Formula; Symmetry; System; Functional; Remark; Largest displacement magnitude among host-lattice atoms [angstrom]
CaSnBr₄; C2/m, No. 12; neutral oxygen interstitial defect (Oᵢ), 36-atom host supercell; r2SCAN+rVV10; -; 1.008
ZrPd₁₄Au; P4/mmm, No. 123; neutral carbon interstitial defect (Cᵢ), 32-atom host supercell; r²SCAN; -; 0.093
SrRuIrO₆; P312, No. 149; neutral oxygen self-interstitial (Oᵢ), 27-atom host supercell; r²SCAN; doubtful; 0.825
ordered WSe₁.₅Te₀.₅; P-6m2, No. 187; neutral selenium self-interstitial (Seᵢ), 48-atom host supercell; r2SCAN+rVV10; -; 1.639